Simulation summary

Within PBEsol on HSE06 geometries, the boron-iron pair (BGa–FeGa) in wurtzite GaN in P6_3mc, hexagonal (charge -1, spin 2, about C1 symmetry, nucleus: Ga with 4 N at 1.90 to 2.01 Å, 3.09 Å from the atom with the most spin) (remark: the isotropic part lacks core polarization) is found to have a gallium-69 contact hyperfine constant of 10.6 MHz and a ⁶⁹Ga anisotropic hyperfine parameter b (A∥ = a + 2b) of 0.60 MHz.